Calculated properties

WCo$_3$PtNi$_3$ (#115), -2% uniaxial strain along [110] by r2SCAN => density of states within about 0.2 eV of the Fermi level 0.820 states/eV per atom, spin polarisation near the Fermi level -34.49 %, largest spin moment on one atom 1.620 μB, energy relative to the unstrained cell 4.205 meV/atom, uniaxial stress, positive in tension -5.296 GPa
cubic pyrochlore Ca$_2$Ta$_2$O$_7$ by PBE => computed smallest direct gap 2.380 eV